DFT results

Al3AsSeS2 in Cm
functional: r2SCAN+rVV10
formation energy: -0.43 eV per atom

TiHgCdSe4 in I-4, no. 82
functional: PET-MAD-S 1.6 (machine-learned potential)
remark: without LO-TO splitting
highest zone-center phonon frequency: 326 cm⁻¹

carbon dioxide phase III, at 2 gigapascals
functional: rev-vdW-DF2
mean electron effective mass: 0.77 electron masses

Ti2Nb3Ru5 in P4/mmm
functional: HSE06 hybrid DFT
density of states within about 0.2 eV of the Fermi level: 0.692 states/eV per atom